{"formula": "RbHfON", "sg": "P4/nmm", "xc": "r2SCAN+rVV10", "magnetic moment [μB/atom]": 0.0}
{"formula": "rhombohedral Cd2Sn5Te8", "sg": "R-3m, No. 166", "xc": "r2SCAN", "magnetic moment [μB/atom]": 0.0}
{"formula": "orthorhombic NaY3Si4", "sg": "Pmmn, No. 59", "xc": "r2SCAN", "magnetic moment [μB/atom]": 0.0}
{"formula": "orthorhombic TiRh3Al2", "sg": "Cmme, No. 67", "xc": "r2SCAN-L", "magnetic moment [μB/atom]": 0.0}
{"formula": "rhombohedral Zr3C2Te", "sg": "R3m, No. 160", "xc": "r2SCAN", "magnetic moment [μB/atom]": 0.0}
{"formula": "tetragonal NaHg2AlTe4", "sg": "I-42m, No. 121", "xc": "r2SCAN+rVV10", "magnetic moment [μB/atom]": 0.0}
{"formula": "tetragonal MgCu2Si2", "sg": "I4/mmm, No. 139", "xc": "PBEsol", "magnetic moment [μB/atom]": 0.0}
{"formula": "orthorhombic Nb3WCrSiB2", "sg": "Fmm2, No. 42", "xc": "LDA", "magnetic moment [μB/atom]": 0.0}